Computed values

Within HSE, Ca₂H₂ClBr (P4mm) (ε_biax = -2% in the (001) plane) is found to have a calculated smallest direct gap of 5.141 eV.
HfSi₅C₆ (P3m1) was studied in PET-OMAD-S+D3(BJ) (machine-learned potential), where its formation energy equals -0.18 eV/atom.
ordered Cd₀.₅Hg₀.₅Ac₂Ge (R3̄m) was studied in GGA-PBEsol, where its formation energy equals -0.49 eV/atom.
Within r²SCAN, WCo2 (Fd-3m) is found to have a net magnetic moment of 1.32 μB/atom.
Within GGA-PBE, CuAu-ordered Ga2PAs (P-4m2) (-0.5% biaxial strain in the (001) plane) (remark: without LO-TO splitting) is found to have a highest zone-center phonon frequency of 334 cm-1.
Within GGA-PBE, ReVS₃Se (P3m1) (remark: doubtful: it includes the strain energy of another functional's geometry) is found to have a formation energy of -0.52 eV/atom.
Mn₃P₂O₈ (P2₁/c) was studied in PBE+U, where its net magnetic moment equals 0.39 μB/atom.
Ni3RhAl4 (Im-3m) was studied in GGA-PBE (remark: without LO-TO splitting), where its highest zone-center phonon frequency equals 362 cm-1.
Within GFN1-xTB (tight binding), Mo4SSe6Te (Pm) (+1.5% uniaxial strain along [010]) (remark: doubtful: it relaxed to a cell whose proportions differ from the given one's by over 8%) is found to have a volume of 20.0 Å³/atom.
Within MACE-MPA-0+D3(BJ) (machine-learned potential), Ba2CaTi3O9 (P-3m1) is found to have a bulk modulus of 183 GPa.
ordered Cd₀.₂₅Zn₀.₇₅S₀.₇₅Se₀.₂₅ (Cm) was studied in PET-MAD-S 1.6 (machine-learned potential), where its formation energy equals -0.93 eV/atom.
Within GGA-PBE, KBiTi₂O₆ (P4/mmm) (remark: without LO-TO splitting) is found to have a highest zone-center phonon frequency of 712 cm-1.
Within GGA-PBEsol, β-NiAl is found to have a Poisson's ratio (Hill average) of 0.302, a longitudinal speed of sound in a polycrystal of 6.785 km/s, a transverse speed of sound in a polycrystal of 3.617 km/s and an elastic Debye temperature of 529.5 K. Experimentally, it has a Poisson's ratio of 0.31 (CsCl type (B2)).
Within r²SCAN, a sheet of SnSeTe (on the lattice of ZrSeTe) is found to have a calculated band gap of 0.00 eV.
Within HSE06@PBE, Zn8S7Se (Pm) (+3% uniaxial strain along [010], other dimensions held) is found to have a calculated smallest direct gap of 2.796 eV.
Within GGA-PBE, TaNbO₅ (Pmm2) (under uniaxial strain of -1% in the [001] direction) is found to have a longest distance from Ta to its first shell of neighbours of 2.222 Å and a mean transverse strain of 0.163 %.
Within PBEsol+U, rutile-type CuF₂ (P4₂/mnm) is found to have a calculated band gap of 0.00 eV.
ordered Ga₀.₇₅Al₀.₂₅P (P3m1) was studied in HSE06@PBE, where its calculated band gap equals 2.16 eV.
InMnO₃ (P6₃/mmc) (ε_biax = -1.6% in the (0001) plane) was studied in HSE (remark: not the ground state), where its calculated band gap equals 0.00 eV.
ZrNbTi₂O₈ (C222) ((010)-plane biaxial strain: +2.4%, cell clamped out of plane) was studied in GGA-PBE (remark: doubtful: the average over energy may be far from the value at the Fermi level itself, and can even change the other way), where its density of states within about 0.4 eV of the Fermi level equals 0.350 states/eV per atom.
Within rVV10, NbSn₃Se₈ (Cmmm) (at 1 GPa) (remark: doubtful: the cells may differ in a second way, such as a distortion that only some of them made, so their differences needn't come from the stated change) is found to have a density of states within about 0.4 eV of the Fermi level of 0.522 states/eV per atom.
MnCoAs4 (P2/m) (-2% biaxial strain in the (001) plane) was studied in GGA-PBEsol, where its longest distance from As to its first shell of neighbours equals 2.491 Å and its strain normal to the (001) plane equals 0.770 %.
BaSnHf₂O₆ (P4/mmm) was studied in GGA-PBEsol, where its shear modulus (Hill average) equals 93.75 GPa, its Young's modulus (Hill average) equals 239.1 GPa, its elastic constant C11 equals 346.1 GPa, its elastic constant C12 equals 96.18 GPa and its elastic constant C13 equals 89.40 GPa.
TiMo₂NbS₈ (P3m1) was studied in PBE+D3(BJ), where its volume equals 17.8 Å³/atom.